## GaN (gallium nitride) (P63mc), ordered substitutional alloy with Sc occupying 1/6 of the Ga sites, wurtzite structure, neutral Ga5ScN6 cell of symmetry P31m, in shear on (10-10) along [-12-10], other stresses relaxed
r2SCAN results
strain perpendicular to the slip plane at a shear strain of 1.4%: 0.0 %
strain perpendicular to the slip plane at a shear strain of 3.5%: 0.1 %
strain perpendicular to the slip plane at a shear strain of 7%: 0.4 %
strain perpendicular to the slip plane at a shear strain of 10.5%: 0.9 %
strain perpendicular to the slip plane at a shear strain of 14%: 1.4 %
strain perpendicular to the slip plane at a shear strain of 17.5%: 2.1 %